DFT results

Task: estimate the HSE06 result for hexagonal Zr₅Ge₄ (#193).
Answer: mean density of states in a window of roughly ±0.4 eV centred on EF 0.393 states/eV per atom

Q: What does r2SCAN give for a Ga-on-Sn substitution in monoclinic Li₂SnGeS₄ (#8) (1-in-4 replacement)?
A: The lattice constant a is 8.530 Å, the cell length b is 9.064 Å, the unit-cell edge length c is 5.969 Å, the average distance from the dopant site to its 4 nearest neighbors is 2.549 Å and the volume change per atom is -0.133 %.

Q: What does EAM (force field) give for tetragonal ordered W₀.₅Mo₀.₅Pt₂(110) (#123) (5.8 Å thick)?
A: The E_surf is 2.25 J/m2.

Task: estimate the HSE06 result for a Cu-on-Sc substitution (site 2 of 2) in orthorhombic Sc₂S₃ (#70) (1-in-16 replacement) (remark: doubtful: the moment doesn't fit the electron count, so bands are partly filled on this k-mesh).
Answer: calculated largest Eg near the Fermi energy 1.281 eV, calculated occupied-unoccupied gap 0.000 eV, total magnetic moment per cell 1 μB and largest atomic spin magnetic moment 0.494 μB
Measurements on undoped Sc2S3 (Fddd) find a band gap of 2.8 eV.

Task: estimate the HSE06 result for an Y-on-Pa substitution in tetragonal PaP₂ (#129) (1-in-8 replacement) (remark: doubtful).
Answer: mean density of states in a window of roughly ±0.4 eV centred on EF 0.359 states/eV per atom

Q: What does r2SCAN+D3(BJ) give for PtPdSe2S2 (C2/m)?
A: The density ρ is 6.904 g/cm³, the average nearest-neighbor distance is 2.423 Å, the lattice constant a is 11.44 Å, the cell length b is 3.582 Å, the unit-cell edge length c is 6.233 Å and the lattice parameter β (conventional cell) is 99.37 degrees.

Q: What does HSE06 give for trigonal NaLi₂LaP₂(112̄0) (#164) (4.3 Å thick)?
A: The calculated band gap is 1.86 eV.

Task: estimate the HSE06 result for Lu substituting for Hf in HfNb3O6 (R-3) (1 in 4).
Answer: calculated largest Eg near the Fermi energy 1.434 eV, calculated occupied-unoccupied gap 0.353 eV, total magnetic moment per cell 1 μB and largest atomic spin magnetic moment 0.209 μB